With r²SCAN, we obtain for In8RhLa2 in P4/mmm, tetragonal a permittivity at 633 nm (ε1) of -10 and a permittivity at 633 nm (ε2) of 27.
With r²SCAN, we obtain for PdFe4Ti in F-43m, cubic a permittivity at 633 nm (ε1) of -6.0 and a permittivity at 633 nm (ε2) of 26.
With r²SCAN, we obtain for ordered Hf0.5Zr1.5Ni in Fmm2, orthorhombic a permittivity at 633 nm (ε1) of -9.1 and a permittivity at 633 nm (ε2) of 24.
Calculations on Ru3CoY2 in R-3m, rhombohedral with r²SCAN yield a permittivity at 633 nm (ε1) of -12 and a permittivity at 633 nm (ε2) of 32.
With r²SCAN, we obtain for SrMgPt in P-62m a permittivity at 633 nm (ε1) of -9.8 and a permittivity at 633 nm (ε2) of 15.
With r²SCAN, we obtain for ordered Ga0.375Al0.625 in Cmmm, orthorhombic a permittivity at 633 nm (ε1) of -64 and a permittivity at 633 nm (ε2) of 24.
Calculations on Ta3Ru4Ge in Pmmm with r²SCAN yield a permittivity at 633 nm (ε1) of 17 and a permittivity at 633 nm (ε2) of 25.
With r²SCAN, we obtain for SnPd2Mg6 in Immm, orthorhombic a permittivity at 633 nm (ε1) of -18 and a permittivity at 633 nm (ε2) of 18.